Task: estimate the r²SCAN+U+rVV10 result for TcCu$_2$KBr$_8$ (P$\bar{1}$).
Answer: shortest Cu–Br distance 2.36 Å, shortest Tc–Br distance 2.48 Å and shortest K–Br distance 3.22 Å

Q: What does r²SCAN+rVV10 give for ZrF$_4$ (Ccce)?
A: The shortest Zr–F distance is 2.11 Å.

Task: estimate the r²SCAN+rVV10 result for Rb5AsS4F2 (Amm2).
Answer: shortest As–S distance 2.17 Å and shortest Rb–F distance 2.66 Å

Task: estimate the r²SCAN+rVV10 result for YLaPTe (R3m).
Answer: shortest Y–P distance 2.84 Å, shortest La–P distance 2.92 Å and shortest Y–Te distance 3.18 Å

Task: estimate the r²SCAN result for TiNb4Mo5 (P4/mmm).
Answer: shortest Ti–Mo distance 2.76 Å and shortest Nb–Mo distance 2.77 Å

Task: estimate the r²SCAN+rVV10 result for Ni$_2$GeSe$_3$ (P$\bar{3}$m1).
Answer: shortest Ni–Se distance 2.33 Å and shortest Ni–Ge distance 2.56 Å

Q: What does r²SCAN+rVV10 give for ZrTl$_2$I$_2$Cl$_4$ (C2/m)?
A: The shortest Zr–Cl distance is 2.46 Å, the shortest Zr–I distance is 2.89 Å and the shortest Tl–Cl distance is 3.33 Å.

Q: What does r²SCAN give for Na$_5$Cm$_4$Si$_4$O$_{16}$F (I$\bar{4}$)?
A: The shortest Si–O distance is 1.62 Å, the nearest-neighbour distance d(Cm–O) is 2.34 Å, the shortest Na–O distance is 2.43 Å and the nearest-neighbour distance d(Cm–F) is 2.59 Å.

Q: What does r²SCAN give for RuNaO$_3$ (R$\bar{3}$)?
A: The shortest Ru–O distance is 1.94 Å and the shortest Na–O distance is 2.29 Å.

Q: What does r²SCAN give for RuPb$_3$O$_7$ (Cmmm)?
A: The shortest Ru–O distance is 1.84 Å and the shortest Pb–O distance is 2.15 Å.

Q: What does r²SCAN give for Rh$_2$KO$_4$ (Pm)?
A: The shortest Rh–O distance is 2.00 Å and the shortest K–O distance is 2.69 Å.

Q: What does r²SCAN give for Sc2TiNi9 (P4/mmm)?
A: The smallest nickel–nickel separation d$_{min}$ is 2.51 Å, the shortest Ti–Ni distance is 2.51 Å and the shortest Sc–Ni distance is 2.57 Å.

Task: estimate the r²SCAN+U result for CaCuO2 (Cmmm).
Answer: shortest Cu–O distance 1.87 Å and shortest Ca–O distance 2.32 Å

Q: What does r²SCAN+rVV10 give for RhSr$_4$I$_3$ (P2/c)?
A: The shortest Sr–Rh distance is 2.83 Å and the shortest Sr–I distance is 3.32 Å.

Q: What does r²SCAN give for Au$_6$HfY$_2$ (C2/m)?
A: The smallest gold–gold separation d$_{min}$ is 2.91 Å, the shortest Hf–Au distance is 2.93 Å and the shortest Y–Au distance is 2.95 Å.

Q: What does r²SCAN give for Ga$_2$In$_2$Sr (I4/mmm)?
A: The smallest gallium–gallium separation d$_{min}$ is 2.48 Å, the shortest In–Ga distance is 2.82 Å and the shortest Sr–Ga distance is 3.54 Å.